compound & symmetry & system & theory & remark & result \\
\hline
beta-gallium oxide & C2/m & C_O–Va_O center, O sites: CN = 3 to Ga, d_avg = 1.91 Å, and CN = 4 to Ga, d_avg = 2.01 Å, M = 1 μB (q = +1), 0 μB (q = 0), metastable at q = 0 & DFT-HSE06 & one charge is never the lowest (negative U); such barriers missed their lab check, and real ones can be far lower & E_b,n (classical, CC diagram, q = +1 before capture) 0.12 eV; Marcus activation energy for electron capture by the defect in charge state +1 0.13 eV \\
carbon & Fd-3m & Ag_C defect, net spin moment: 2 μB for charge -1, 1 μB for charge -2 & HISS & the spin is unsure; from an extrapolated curve; such barriers missed their lab check, and real ones can be far lower & E_b,n (classical, CC diagram, q = -1 before capture) 2.37 eV \\
α-quartz silica & P3221 & P_Si–Sn_Si center, net spin moment: 0 μB for charge +1, 1 μB for charge 0 & DFT-HSE06 & one vibration describes it poorly; such barriers missed their lab check, and real ones can be far lower & classical hole-capture energy barrier from the crossing of the configuration-coordinate curves, initial charge 0 1.80 eV; non-radiative hole-capture barrier by Marcus theory, starting from charge state 0 1.17 eV \\
wurtzite zinc oxide & P63mc & As_O defect, net spin moment: 1 μB for charge 0, 0 μB for charge -1 & HISS & from an extrapolated curve; such barriers missed their lab check, and real ones can be far lower & classical hole-capture energy barrier from the crossing of the configuration-coordinate curves, initial charge -1 1.41 eV \\
zirconium silicate & I41/amd & N_O defect, net spin moment: 0 μB for charge +1, 1 μB for charge 0 & DFT-HSE06 & one charge is never the lowest (negative U); the same atoms are lower as another defect; a lower electronic state was found; the carrier changes its orbital on the way; one vibration describes it poorly; from an extrapolated curve; such barriers missed their lab check, and real ones can be far lower & E_b,n (classical, CC diagram, q = +1 before capture) 0.00 eV \\
α-alumina & - & Pt_Al defect, net spin moment: 1 μB for charge -4, 0 μB for charge -5 & DFT-HSE06 & it has rearranged away from the named sites; one charge is never the lowest (negative U); the same atoms are lower as another defect; an unsure charge correction; one vibration describes it poorly; such barriers missed their lab check, and real ones can be far lower & E_b,n (classical, CC diagram, q = -4 before capture) 0.31 eV; Marcus activation energy for electron capture by the defect in charge state -4 0.05 eV \\
zinc-blende gallium arsenide & - & Ga_As defect, net spin moment: 1 μB for charge -1, 0 μB for charge -2 & DD-r2SCAN & such barriers missed their lab check, and real ones can be far lower & E_b,n (classical, CC diagram, q = -1 before capture) 0.11 eV; Marcus activation energy for electron capture by the defect in charge state -1 0.19 eV; non-radiative hole-capture barrier by Marcus theory, starting from charge state -2 0.35 eV \\
wurtzite aluminum nitride & - & P_Al defect, spin magnetic moments of 1 and 0 μB in charge states +1 and 0, respectively, metastable in charge state +1 & HISS & one charge is never the lowest (negative U); such barriers missed their lab check, and real ones can be far lower & E_b,n (classical, CC diagram, q = +1 before capture) 0.21 eV; Marcus activation energy for electron capture by the defect in charge state +1 0.23 eV; classical hole-capture energy barrier from the crossing of the configuration-coordinate curves, initial charge 0 1.95 eV; non-radiative hole-capture barrier by Marcus theory, starting from charge state 0 0.54 eV \\